First-principles data

ZnMnSi2O6 [#15] by r²SCAN+U -> DOS effective mass md* of the conduction band 0.46 mₑ, 300 K effective density of conduction-band states NC 7.9e+18 cm⁻³, spacing of the two lowest conduction bands in the spin channel of the CBM 1.52 eV, effective mass of a hole (m*h) 20 mₑ, hole DOS effective mass 12 mₑ, effective valence band density of states (300 K) 1.1e+21 cm⁻³
Na2SnO3 [#12] by r²SCAN -> DOS effective mass md* of the conduction band 0.35 mₑ, 300 K effective density of conduction-band states NC 5.2e+18 cm⁻³, splitting between the lowest and second-lowest conduction bands 3.84 eV, effective mass of a hole (m*h) 10 mₑ, hole DOS effective mass 30 mₑ, effective valence band density of states (300 K) 4.1e+21 cm⁻³
Rb2Pb2Si2O7 [P-3m1] by r²SCAN -> DOS effective mass md* of the conduction band 1.0 mₑ, 300 K effective density of conduction-band states NC 2.5e+19 cm⁻³, splitting between the lowest and second-lowest conduction bands 1.92 eV, effective mass of a hole (m*h) 4.0 mₑ, hole DOS effective mass 13 mₑ, effective valence band density of states (300 K) 1.2e+21 cm⁻³
C11H15N3O3 [#2] by r²SCAN+rVV10 -> DOS effective mass md* of the conduction band 4.5 mₑ, 300 K effective density of conduction-band states NC 2.4e+20 cm⁻³, splitting between the lowest and second-lowest conduction bands 0.26 eV, effective mass of a hole (m*h) 14 mₑ, hole DOS effective mass 12 mₑ, effective valence band density of states (300 K) 9.8e+20 cm⁻³
Sr2Mg2As3 [#12] by r²SCAN+rVV10 -> DOS effective mass md* of the conduction band 1.1 mₑ, 300 K effective density of conduction-band states NC 3e+19 cm⁻³, splitting between the lowest and second-lowest conduction bands 0.59 eV, effective mass of a hole (m*h) 0.58 mₑ, hole DOS effective mass 1.0 mₑ, effective valence band density of states (300 K) 2.6e+19 cm⁻³
Ce2ThO6 [#71] by r²SCAN -> DOS effective mass md* of the conduction band 16 mₑ, 300 K effective density of conduction-band states NC 1.6e+21 cm⁻³, splitting between the lowest and second-lowest conduction bands 0.00 eV, effective mass of a hole (m*h) 1.6 mₑ, hole DOS effective mass 4.8 mₑ, effective valence band density of states (300 K) 2.6e+20 cm⁻³
SnW(PO4)2 [#12] by r²SCAN+U -> DOS effective mass md* of the conduction band 15 mₑ, 300 K effective density of conduction-band states NC 1.5e+21 cm⁻³, spacing of the two lowest conduction bands in the spin channel of the CBM 0.96 eV, effective mass of a hole (m*h) 6.6 mₑ, hole DOS effective mass 4.7 mₑ, effective valence band density of states (300 K) 2.5e+20 cm⁻³
Rb2CaCl3F [#71] by r²SCAN+rVV10 -> DOS effective mass md* of the conduction band 0.44 mₑ, 300 K effective density of conduction-band states NC 7.4e+18 cm⁻³, splitting between the lowest and second-lowest conduction bands 0.73 eV, effective mass of a hole (m*h) 3.4 mₑ, hole DOS effective mass 3.7 mₑ, effective valence band density of states (300 K) 1.8e+20 cm⁻³
Li3Ni2SbO6 [C2/m] by r²SCAN+U -> DOS effective mass md* of the conduction band 0.52 mₑ, 300 K effective density of conduction-band states NC 9.5e+18 cm⁻³, spacing of the two lowest conduction bands in the spin channel of the CBM 0.53 eV, effective mass of a hole (m*h) 7.0 mₑ, hole DOS effective mass 9.9 mₑ, effective valence band density of states (300 K) 7.8e+20 cm⁻³
InTe [#166] by r²SCAN+rVV10 -> DOS effective mass md* of the conduction band 0.59 mₑ, 300 K effective density of conduction-band states NC 1.1e+19 cm⁻³, splitting between the lowest and second-lowest conduction bands 1.25 eV, effective mass of a hole (m*h) 0.25 mₑ, hole DOS effective mass 0.47 mₑ, effective valence band density of states (300 K) 8.2e+18 cm⁻³; vs experiment: InTe (tetragonal, I4/mcm): hole mass = 0.26 m_e
Cs2Zn3GeP4 [#21] by r²SCAN+rVV10 -> DOS effective mass md* of the conduction band 0.52 mₑ, 300 K effective density of conduction-band states NC 9.4e+18 cm⁻³, splitting between the lowest and second-lowest conduction bands 1.23 eV, effective mass of a hole (m*h) 0.62 mₑ, hole DOS effective mass 1.5 mₑ, effective valence band density of states (300 K) 4.5e+19 cm⁻³
Na3SmTb2S6 [#12] by r²SCAN -> DOS effective mass md* of the conduction band 1.4 mₑ, 300 K effective density of conduction-band states NC 4e+19 cm⁻³, splitting between the lowest and second-lowest conduction bands 0.41 eV, effective mass of a hole (m*h) 1.2 mₑ, hole DOS effective mass 2.5 mₑ, effective valence band density of states (300 K) 9.8e+19 cm⁻³
BaNd2Ti3O10 [Cmcm] by r²SCAN -> DOS effective mass md* of the conduction band 1.3 mₑ, 300 K effective density of conduction-band states NC 3.5e+19 cm⁻³, splitting between the lowest and second-lowest conduction bands 0.36 eV, effective mass of a hole (m*h) 1.8 mₑ, hole DOS effective mass 3.2 mₑ, effective valence band density of states (300 K) 1.4e+20 cm⁻³
Pb2CrF7 [#14] by r²SCAN+U -> DOS effective mass md* of the conduction band 3.7 mₑ, 300 K effective density of conduction-band states NC 1.8e+20 cm⁻³, spacing of the two lowest conduction bands in the spin channel of the CBM 0.00 eV, ΔE from CBM to opposite-spin CBM 0.71 eV, effective mass of a hole (m*h) 6.4 mₑ, hole DOS effective mass 3.1 mₑ
AlSbO4 [#30] by r²SCAN -> DOS effective mass md* of the conduction band 0.33 mₑ, 300 K effective density of conduction-band states NC 4.9e+18 cm⁻³, splitting between the lowest and second-lowest conduction bands 3.20 eV, effective mass of a hole (m*h) 2.7 mₑ, hole DOS effective mass 4.7 mₑ, effective valence band density of states (300 K) 2.6e+20 cm⁻³
LaGdS3 [Pnma] by r²SCAN -> DOS effective mass md* of the conduction band 0.48 mₑ, 300 K effective density of conduction-band states NC 8.3e+18 cm⁻³, spacing of the two lowest conduction bands in the spin channel of the CBM 0.45 eV, effective mass of a hole (m*h) 1.3 mₑ, hole DOS effective mass 2.6 mₑ, effective valence band density of states (300 K) 1.1e+20 cm⁻³